Simulation summary

crystal  functional  result
Σ9(221) Cu GB co-doped with O at interstitial position 1 and S replacing the Cu atom with the small local volume  r²SCAN (our DFT code, on a learned potential's structure, mesh ang: 32)  segregation energy per defect -0.77 eV
oxygen on Zr(0001), after 34.5 L of O2 at 450 K  kinetic Monte Carlo on r²SCAN (VASP)  coverage of adsorbed oxygen 0.51 ML
Si migration along O-Si⁴⁺-O in amorphous SiO₂ (model A, around site 40, Si-O-Si angles 128° and 128°)  PET-MAD (a learned potential)  ΔEf referenced to the same atom in the Si crystal 4.66 eV
oxygen adsorbed on a single atomic layer of platinum over iridium on ruthenium (0001) subjected to +3.5% strain  r²SCAN (VASP, k points: 12)  E_ads(O) at 1/4 ML -0.92 eV; differential O adsorption energy from 1/4 to 1/2 ML -0.54 eV
P-on-Si defect in atomic layer 2 (site 1, next to 4 Si atoms) of the Si/amorphous Ti₀.₅₀Si₀.₅₀ junction, sample 14  HSE06+SOC  segregation energy ΔE_seg vs. bulk -0.85 eV; change in electron barrier height (ΔΦB,n) -0.110 eV
O₂ on a Rh monolayer on Ru(0001) with 3/4 ML of preadsorbed O  BEEF-vdW (VASP, free layers: 2, k points: 12, layers: 4)  activation energy for O₂ dissociation 1.32 eV; adsorption energy of dissociatively adsorbed O₂ -0.56 eV; electron work function prior to the arrival of O₂ 6.69 eV
the insertion of AlH into H3Si-GeH3  CCSD(T) (Psi4, basis: cc-pV(T+d)Z)  reaction energy E_rxn -118.11 kJ/mol
oxygen on a monolayer of Pt on Ru(0001), after 30 L of O2 at 200 K  r²SCAN (VASP)  ΔE_ads for the last O atoms to adsorb -0.43 eV; integral adsorption energy per O atom -0.37 eV
Σ13(510) tungsten grain boundary in a 2-fold simulation cell, decorated with sulfur interstitially in void 3 and substitutionally at the compressed site  PET-MAD (a learned potential)  segregation energy per defect -2.01 eV; γGB 0.96 J m⁻²; grain boundary excess volume 0.773 Å
oxygen adsorbed on a single atomic layer of rhodium over osmium on ruthenium (0001) subjected to +3% strain  r²SCAN (our DFT code, free layers: 2, k points: 12, layers: 4)  E_ads(O) at 1/4 ML -1.97 eV; work function change at 1/4 ML 1.02 eV
oxygen adlayer on a Cu(111) slab at +7.5% strain with the second metal layer replaced by Pd  the mean of r²SCAN and BEEF-vdW  E_ads(O) at 1/4 ML -2.14 eV; differential O adsorption energy from 1/4 to 1/2 ML -0.97 eV; energy cost of switching the first and second atomic layers with O on the surface 0.44 eV atom⁻¹
Ga for Ge in plane 1 (site 7, with 3 Ti, 2 Ge and 1 Si as neighbours) at a contact of amorphous Ti0.50(Si,Ge)0.50 on Si0.5Ge0.5, wide sample 3  DFT (r2SCAN)  added volume ΔV from the dopant -0.549 Å³; energy change remaining after removal of the dopant -6e-05 eV; absolute residual volume change after dopant removal 0.10 Å³
Ge migration along the O-Si⁴⁺-O path at the Si(110)/SiO₂ interface (model D, around site 28, Si-O-Si angles 158° and 135°)  r²SCAN (CP2K, relaxed, arrangements: 3, cutoff ry: 1200, force limit: 0.025)  net energy change on hopping -0.720 eV
Σ19(116) grain boundary in Cu with O in hole 2 and C in hole 3 and S for its roomy atom  DFT (r2SCAN)  segregation energy per defect -0.48 eV; γGB 0.22 J m⁻²; grain boundary excess volume 0.975 Å; specific grain boundary resistance 0.821 fΩ m²
oxygen on Rh(111) at -2% strain, after 10 L of O2 at 370 K  kinetic Monte Carlo on the mean of r²SCAN and BEEF-vdW  coverage of adsorbed oxygen 0.34 ML
Σ17(410) GB in Cu with C occupying interstitial position 1  r²SCAN (CP2K, on a learned potential's structure, mesh ang: 28, transmission mesh ang: 130)  specific grain boundary resistance 0.485 fΩ m²